Computed values

[r²SCAN with spin–orbit coupling] Zr3Cu4Si4 (space group Immm), r2SCAN structure, axes a < b < c: ballistic conductance per unit area across the (111) plane = 0.394 ×10¹⁵ S/m²
[PBEsol] NiCo2S4 (space group Fd-3m), r2SCAN structure: ballistic conductance per unit area across the (001) plane = 0.277 ×10¹⁵ S/m², ballistic conductance per unit area across the (110) plane = 0.304 ×10¹⁵ S/m², ballistic conductance per unit area across the (111) plane = 0.321 ×10¹⁵ S/m²
[HSE06] half-Heusler RuHfSb, r2SCAN structure: ballistic conductance per unit area across the (001) plane = 0.713 ×10¹⁵ S/m², ballistic conductance per unit area across the (110) plane = 0.694 ×10¹⁵ S/m², ballistic conductance per unit area across the (111) plane = 0.684 ×10¹⁵ S/m²
[HSE06] CaAuIn2 (space group Cmcm), r2SCAN structure, axes a < c < b: ballistic conductance per unit area across the (111) plane = 0.395 ×10¹⁵ S/m²
[r²SCAN with spin–orbit coupling] rock-salt NbC (space group Fm3̄m), r2SCAN structure: ballistic conductance per unit area across the (001) plane = 0.920 ×10¹⁵ S/m², ballistic conductance per unit area across the (110) plane = 1.05 ×10¹⁵ S/m², ballistic conductance per unit area across the (111) plane = 1.11 ×10¹⁵ S/m²
[HSE06] IrIn3 (space group Pnma), r2SCAN structure, axes c < a < b: ballistic conductance per unit area across the (111) plane = 0.331 ×10¹⁵ S/m²
[LAK] In₂PdLa (space group Cmcm), r2SCAN structure, axes a < c < b: ballistic conductance per unit area across the (111) plane = 0.419 ×10¹⁵ S/m²
[r²SCAN with spin–orbit coupling] Ir₃Y₅ (space group P6₃/mcm), r2SCAN structure (remark: the structure isn't fully relaxed): ballistic conductance per unit area across the (0001) plane = 0.239 ×10¹⁵ S/m², ballistic conductance per unit area across the (101̄0) plane = 0.155 ×10¹⁵ S/m², ballistic conductance per unit area across the (112̄0) plane = 0.154 ×10¹⁵ S/m², ballistic conductance per unit area across the (101̄1) plane = 0.209 ×10¹⁵ S/m²
[HSE06] AlLa (space group Cmcm), r2SCAN structure, axes c < b < a: ballistic conductance per unit area across the (001) plane = 0.214 ×10¹⁵ S/m², ballistic conductance per unit area across the (100) plane = 0.134 ×10¹⁵ S/m², ballistic conductance per unit area across the (010) plane = 0.179 ×10¹⁵ S/m², ballistic conductance per unit area across the (110) plane = 0.165 ×10¹⁵ S/m², ballistic conductance per unit area across the (101) plane = 0.206 ×10¹⁵ S/m², ballistic conductance per unit area across the (011) plane = 0.208 ×10¹⁵ S/m²
[LAK] TiSi2-type TiGe₂, r2SCAN structure, axes a < b < c: ballistic conductance per unit area across the (111) plane = 0.546 ×10¹⁵ S/m²
[r2SCAN] SrCd (space group Pm-3m), r2SCAN structure: ballistic conductance per unit area across the (001) plane = 0.484 ×10¹⁵ S/m², ballistic conductance per unit area across the (110) plane = 0.548 ×10¹⁵ S/m², ballistic conductance per unit area across the (111) plane = 0.586 ×10¹⁵ S/m²
[LAK] α-ZrSi (space group Pnma), r2SCAN structure, axes b < c < a: ballistic conductance per unit area across the (111) plane = 0.240 ×10¹⁵ S/m²
[r²SCAN with spin–orbit coupling] PdMg₂Sr (space group Cmcm), r2SCAN structure, axes a < c < b: ballistic conductance per unit area across the (111) plane = 0.495 ×10¹⁵ S/m²
[PBEsol] LiPt2 (space group Fd-3m), r2SCAN structure: ballistic conductance per unit area across the (001) plane = 0.596 ×10¹⁵ S/m², ballistic conductance per unit area across the (110) plane = 0.592 ×10¹⁵ S/m², ballistic conductance per unit area across the (111) plane = 0.547 ×10¹⁵ S/m²
[r2SCAN] Ni₃Y₂Si₅ (space group Ibam), r2SCAN structure, axes c < a < b: ballistic conductance per unit area across the (001) plane = 0.354 ×10¹⁵ S/m², ballistic conductance per unit area across the (100) plane = 0.244 ×10¹⁵ S/m², ballistic conductance per unit area across the (010) plane = 0.319 ×10¹⁵ S/m², ballistic conductance per unit area across the (110) plane = 0.281 ×10¹⁵ S/m², ballistic conductance per unit area across the (101) plane = 0.327 ×10¹⁵ S/m², ballistic conductance per unit area across the (011) plane = 0.354 ×10¹⁵ S/m²
[HSE06] La₃Li₄Ge₄ (space group Immm), r2SCAN structure, axes a < b < c: ballistic conductance per unit area across the (001) plane = 0.174 ×10¹⁵ S/m², ballistic conductance per unit area across the (100) plane = 0.266 ×10¹⁵ S/m², ballistic conductance per unit area across the (010) plane = 0.135 ×10¹⁵ S/m², ballistic conductance per unit area across the (110) plane = 0.246 ×10¹⁵ S/m², ballistic conductance per unit area across the (101) plane = 0.263 ×10¹⁵ S/m², ballistic conductance per unit area across the (011) plane = 0.164 ×10¹⁵ S/m²
[PBEsol] LaRh6Ge4 (space group P-6m2), r2SCAN structure: ballistic conductance per unit area across the (0001) plane = 0.406 ×10¹⁵ S/m², ballistic conductance per unit area across the (101̄0) plane = 0.310 ×10¹⁵ S/m², ballistic conductance per unit area across the (112̄0) plane = 0.313 ×10¹⁵ S/m², ballistic conductance per unit area across the (101̄1) plane = 0.370 ×10¹⁵ S/m²
[r2SCAN] InY₃C (space group Pm3̄m), r2SCAN structure (remark: its Fermi surface is small, so slight doping could change this greatly): ballistic conductance per unit area across the (001) plane = 0.0294 ×10¹⁵ S/m², ballistic conductance per unit area across the (110) plane = 0.0267 ×10¹⁵ S/m², ballistic conductance per unit area across the (111) plane = 0.0272 ×10¹⁵ S/m²
[PBEsol] Ga₃Ta (space group I4/mmm), r2SCAN structure: ballistic conductance per unit area across the (001) plane = 0.224 ×10¹⁵ S/m², ballistic conductance per unit area across the (100) plane = 0.204 ×10¹⁵ S/m², ballistic conductance per unit area across the (110) plane = 0.198 ×10¹⁵ S/m², ballistic conductance per unit area across the (101) plane = 0.211 ×10¹⁵ S/m², ballistic conductance per unit area across the (111) plane = 0.204 ×10¹⁵ S/m²
[LAK] LuNiGa (space group Pnma), r2SCAN structure, axes b < a < c: ballistic conductance per unit area across the (001) plane = 0.348 ×10¹⁵ S/m², ballistic conductance per unit area across the (100) plane = 0.506 ×10¹⁵ S/m², ballistic conductance per unit area across the (010) plane = 0.600 ×10¹⁵ S/m², ballistic conductance per unit area across the (110) plane = 0.595 ×10¹⁵ S/m², ballistic conductance per unit area across the (101) plane = 0.470 ×10¹⁵ S/m², ballistic conductance per unit area across the (011) plane = 0.549 ×10¹⁵ S/m²
[PBEsol] Lu₅Ge₃ (space group P6₃/mcm), r2SCAN structure: ballistic conductance per unit area across the (0001) plane = 0.230 ×10¹⁵ S/m², ballistic conductance per unit area across the (101̄0) plane = 0.184 ×10¹⁵ S/m², ballistic conductance per unit area across the (112̄0) plane = 0.185 ×10¹⁵ S/m², ballistic conductance per unit area across the (101̄1) plane = 0.218 ×10¹⁵ S/m²
[HSE06] In₂Ca₂SrGe (space group Cmcm), r2SCAN structure, axes a < b < c: ballistic conductance per unit area across the (001) plane = 0.106 ×10¹⁵ S/m², ballistic conductance per unit area across the (100) plane = 0.381 ×10¹⁵ S/m², ballistic conductance per unit area across the (010) plane = 0.0962 ×10¹⁵ S/m², ballistic conductance per unit area across the (110) plane = 0.357 ×10¹⁵ S/m², ballistic conductance per unit area across the (101) plane = 0.361 ×10¹⁵ S/m², ballistic conductance per unit area across the (011) plane = 0.114 ×10¹⁵ S/m²
[PBEsol] Cr₂B (space group I4/mcm), r2SCAN structure (remark: the lattice has imaginary phonons at 295 K in one or more functionals): ballistic conductance per unit area across the (001) plane = 1.22 ×10¹⁵ S/m², ballistic conductance per unit area across the (100) plane = 0.740 ×10¹⁵ S/m², ballistic conductance per unit area across the (110) plane = 0.775 ×10¹⁵ S/m², ballistic conductance per unit area across the (101) plane = 1.06 ×10¹⁵ S/m², ballistic conductance per unit area across the (111) plane = 0.996 ×10¹⁵ S/m²
[r2SCAN] Sn₂PdLa (space group Cmcm), r2SCAN structure, axes a < c < b: ballistic conductance per unit area across the (001) plane = 0.456 ×10¹⁵ S/m², ballistic conductance per unit area across the (100) plane = 0.422 ×10¹⁵ S/m², ballistic conductance per unit area across the (010) plane = 0.275 ×10¹⁵ S/m², ballistic conductance per unit area across the (110) plane = 0.418 ×10¹⁵ S/m², ballistic conductance per unit area across the (101) plane = 0.428 ×10¹⁵ S/m², ballistic conductance per unit area across the (011) plane = 0.449 ×10¹⁵ S/m²
[LAK] AlBaGe (space group P6̄m2), r2SCAN structure (remark: the lattice has imaginary phonons at 295 K in one or more functionals): ballistic conductance per unit area across the (0001) plane = 0.212 ×10¹⁵ S/m², ballistic conductance per unit area across the (101̄0) plane = 0.368 ×10¹⁵ S/m², ballistic conductance per unit area across the (112̄0) plane = 0.363 ×10¹⁵ S/m², ballistic conductance per unit area across the (101̄1) plane = 0.327 ×10¹⁵ S/m²
[PBEsol] Ni₄ScAs₂ (space group P4₂/mnm), r2SCAN structure: ballistic conductance per unit area across the (001) plane = 0.579 ×10¹⁵ S/m², ballistic conductance per unit area across the (100) plane = 0.331 ×10¹⁵ S/m², ballistic conductance per unit area across the (110) plane = 0.342 ×10¹⁵ S/m², ballistic conductance per unit area across the (101) plane = 0.538 ×10¹⁵ S/m², ballistic conductance per unit area across the (111) plane = 0.513 ×10¹⁵ S/m²
[r2SCAN] Co₂ZrSi₂ (space group I4/mmm), r2SCAN structure: ballistic conductance per unit area across the (001) plane = 0.734 ×10¹⁵ S/m², ballistic conductance per unit area across the (100) plane = 0.497 ×10¹⁵ S/m², ballistic conductance per unit area across the (110) plane = 0.480 ×10¹⁵ S/m², ballistic conductance per unit area across the (101) plane = 0.535 ×10¹⁵ S/m², ballistic conductance per unit area across the (111) plane = 0.509 ×10¹⁵ S/m²
[PBEsol] CsCl-type AlSc, r2SCAN structure: ballistic conductance per unit area across the (001) plane = 0.374 ×10¹⁵ S/m², ballistic conductance per unit area across the (110) plane = 0.384 ×10¹⁵ S/m², ballistic conductance per unit area across the (111) plane = 0.377 ×10¹⁵ S/m²
[r2SCAN] In₄Ni₂Lu₅ (space group Pbam), r2SCAN structure, axes c < a < b: ballistic conductance per unit area across the (001) plane = 0.469 ×10¹⁵ S/m², ballistic conductance per unit area across the (100) plane = 0.289 ×10¹⁵ S/m², ballistic conductance per unit area across the (010) plane = 0.205 ×10¹⁵ S/m², ballistic conductance per unit area across the (110) plane = 0.283 ×10¹⁵ S/m², ballistic conductance per unit area across the (101) plane = 0.476 ×10¹⁵ S/m², ballistic conductance per unit area across the (011) plane = 0.469 ×10¹⁵ S/m²
[LAK] CdAg (space group Pm3̄m), r2SCAN structure (remark: the lattice has imaginary phonons at 295 K in one or more functionals): ballistic conductance per unit area across the (001) plane = 0.821 ×10¹⁵ S/m², ballistic conductance per unit area across the (110) plane = 0.800 ×10¹⁵ S/m², ballistic conductance per unit area across the (111) plane = 0.851 ×10¹⁵ S/m²
[r²SCAN with spin–orbit coupling] GaIr₅Mg₂B₂ (space group P4/mbm), r2SCAN structure: ballistic conductance per unit area across the (001) plane = 0.548 ×10¹⁵ S/m², ballistic conductance per unit area across the (100) plane = 0.296 ×10¹⁵ S/m², ballistic conductance per unit area across the (110) plane = 0.280 ×10¹⁵ S/m², ballistic conductance per unit area across the (101) plane = 0.524 ×10¹⁵ S/m², ballistic conductance per unit area across the (111) plane = 0.507 ×10¹⁵ S/m²
[r2SCAN] CdCu₂ Laves phase (space group P6₃/mmc), r2SCAN structure: ballistic conductance per unit area across the (0001) plane = 0.699 ×10¹⁵ S/m², ballistic conductance per unit area across the (101̄0) plane = 0.803 ×10¹⁵ S/m², ballistic conductance per unit area across the (112̄0) plane = 0.830 ×10¹⁵ S/m², ballistic conductance per unit area across the (101̄1) plane = 0.792 ×10¹⁵ S/m²